DFT results

Within r2SCAN meta-GGA, Hf6Tl2O (Fm-3m) is found to have a ΔEf of -0.6 eV atom⁻¹.
Within r2SCAN meta-GGA, Ba4ZrSb4 (P-1) is found to have a ΔEf of -1.2 eV atom⁻¹.
Within HSE06 hybrid DFT, CdAlSbTe (R3m) (non-spin-polarized) is found to have a ΔEf of -0.4 eV atom⁻¹.
HfPtSn (F-43m) was studied in r2SCAN meta-GGA, where its ΔEf equals -1.1 eV atom⁻¹.
Within HSEsol, OsAl2 (Fddd) is found to have a ΔEf of -0.7 eV atom⁻¹.
Within r2SCAN+rVV10, Hg2PoSe (Pmmn) is found to have a ΔEf of 0.0 eV atom⁻¹.
Au2Bi3 (P63/mmc) was studied in r2SCAN+rVV10, where its ΔEf equals 0.0 eV atom⁻¹.
Within r2SCANh, HgZn4Si5As10 (C2) is found to have a ΔEf of -0.2 eV atom⁻¹.
Within r2SCAN meta-GGA, ordered Mg0.5Cd0.5 (Pmma) is found to have a ΔEf of -0.1 eV atom⁻¹. Measurements on it find a formation enthalpy of -16.3 kJ/mol for MgCd (B19).
LiBO2 (P2_1) was studied in r2SCAN meta-GGA, where its ΔEf equals -2.5 eV atom⁻¹. Experimentally, LiBO2 (P21/c) has a formation enthalpy of -243.4 kcal/mol (298 K, solution calorimetry).
NiIr3Ge4 (Pm) was studied in r2SCAN meta-GGA, where its ΔEf equals -0.3 eV atom⁻¹.
Within r2SCAN meta-GGA, Gd3Au5O12 (C2/c) is found to have a ΔEf of -1.6 eV atom⁻¹.
Sr2AlGeO6 (Fm-3m) was studied in r2SCAN meta-GGA, where its ΔEf equals -2.7 eV atom⁻¹.
Within r2SCAN+U, Tm2Mo2O7 (I4_1/a) is found to have a ΔEf of -3.0 eV atom⁻¹.
Ba3Rh2F12 (Pn-3m) was studied in r2SCAN+rVV10, where its ΔEf equals -3.1 eV atom⁻¹.
Within HSE06 hybrid DFT, thortveitite-type Mg2As2O7 (C2/m) is found to have a ΔEf of -1.9 eV atom⁻¹.
Rh3AgIn4 (Im-3m) was studied in r2SCAN+rVV10, where its ΔEf equals -0.4 eV atom⁻¹.
LiPd4O5 (P42/m) was studied in r2SCAN meta-GGA, where its ΔEf equals -0.8 eV atom⁻¹.
Within r2SCAN meta-GGA, Bi4Ta6Nb12O13 (P4mm) is found to have a ΔEf of -1.6 eV atom⁻¹.
Within r2SCAN meta-GGA, Sc6Fe17Ga6As (Fm-3m) is found to have a ΔEf of -0.2 eV atom⁻¹.
Within r2SCAN meta-GGA, InWO4 (Pnma) is found to have a ΔEf of -2.0 eV atom⁻¹.
Within rev-vdW-DF2, TlBa2BiAsF5 (P3m1) is found to have a ΔEf of -2.7 eV atom⁻¹.
Within optB86b-vdW, RuONCl3 (Cmcm) is found to have a ΔEf of -0.7 eV atom⁻¹.
Within r2SCAN+rVV10, ordered Cd0.5Zn0.5O (I-42d) is found to have a ΔEf of -1.4 eV atom⁻¹.
Within r2SCAN meta-GGA, RbTaN2 (I-42d) is found to have a ΔEf of -1.1 eV atom⁻¹.
BaIr2P2 (I4/mmm) was studied in r2SCAN meta-GGA, where its ΔEf equals -1.0 eV atom⁻¹.
Within r2SCAN+rVV10, KBa2SrPOTe (Imm2) is found to have a ΔEf of -1.8 eV atom⁻¹.
Within r2SCAN meta-GGA, LuHfB4 (P6/mmm) is found to have a ΔEf of -0.9 eV atom⁻¹.
MnIn2O4 (Fd-3m) was studied in r2SCAN+U, where its ΔEf equals -2.0 eV atom⁻¹.
Within optB86b-vdW, Ba13O12 (I4/m) is found to have a ΔEf of -2.6 eV atom⁻¹.
MgHfH4 (P63mc) was studied in r2SCAN meta-GGA, where its ΔEf equals -0.4 eV atom⁻¹.
Within r2SCAN meta-GGA, Ca2TaN3 (Cmc21) is found to have a ΔEf of -1.5 eV atom⁻¹.